DFT results

[r²SCAN] CeFeGe2 (space group Immm), neutral Fe vacancy, Fe-rich: formation enthalpy = 0.8 eV
[r²SCAN] LaGa₆ (space group I4/mmm), (114)-oriented surface: electron work function = 4.0 eV
[r²SCAN+rVV10] MgReCN (space group P63mc): density ρ = 10.00 g cm⁻³, E_compound − E_competing phases = 182 meV per atom, cohesion energy = 5.93 eV atom⁻¹
[r²SCAN+D4] SbAsSeS₂ (space group P2₁/c): V/N = 26 Å3/atom
[r²SCAN+rVV10] Cs₂WO(O₂)F₄ (space group P1): bulk modulus B_0 = 27 GPa
[r²SCAN] Na2CuAs (space group Cmcm): density ρ = 3.70 g cm⁻³, E_compound − E_competing phases = -30 meV per atom, cohesion energy = 2.70 eV atom⁻¹
[r²SCAN] TlPaO₄ (space group I4₁/a): magnetic moment per atom = 0.0 μ_B/atom
[r²SCAN] skutterudite Rh₂Ge₃Se₃: shear modulus G = 68 GPa, E-modulus = 169 GPa
[r²SCANh] SrFeO4 (space group P21/c): theoretical smallest direct band-gap energy E_g,dir = 2.73 eV, density ρ = 4.08 g cm⁻³, E_compound − E_competing phases = 145 meV per atom
[r²SCAN] CaMgHf2N4 (space group P2/c), (110) surface: surface energy γ = 1.3 J/m2
[HSE] Zr₈C₃N₂ (space group C2/m): theoretical band gap E_g = 0.0 eV
[r²SCAN+rVV10] K₂SbOF₅ (space group P3₁), (0001)-oriented surface: surface energy γ = 0.3 J/m2
[r²SCAN] TiPt₅Si (space group Cmcm): enthalpy of formation = -0.7 eV atom⁻¹
[r²SCAN] Sc₃ZrC₂SbHF (space group P6₃mc): enthalpy of formation = -1.3 eV atom⁻¹
[r²SCAN] CaTi₄SiN₃ (space group P4/nmm), (001)-oriented surface: surface energy γ = 0.5 J/m2
[r²SCAN] Rh₄CuZn₅ (space group P4/m): bulk modulus B_0 = 179 GPa